Simulation summary

- clean Ru(0001), reaction CoCp(CO)2 → Co(C5H5)(CO)* + CO* (CoCp(CO)2 = dicarbonyl(cyclopentadienyl)cobalt) at a full inhibitor layer of aniline (bound by aniline → C6H6N* + ½ H2; 1.9 per nm²), less one molecule per cell,, 1.57 nm² surface unit cell: r2SCAN+rVV10 reacting Co-C distance at the transition state 2.13 Å, reacting Co-Ru distance at the transition state 2.64 Å, reacting C-Ru distance at the transition state 1.90 Å
- amorphous Ta₂O₅ with 4.7 OH per 100 Å² of surface, reaction [C2H5O]* + MoO2Cl2 → Cl* + [C2H5O]MoO2Cl at a full inhibitor layer of ethanol (bound by EtOH + OH* → C2H5O* + H2O; 4.7 per nm²), 1.27 nm² surface unit cell: r2SCAN+rVV10 (remark: not checked against measurements; one patch of a glass that a learned potential made; the slab has a lower form) ΔE, separated reactants → separated products 0.14 eV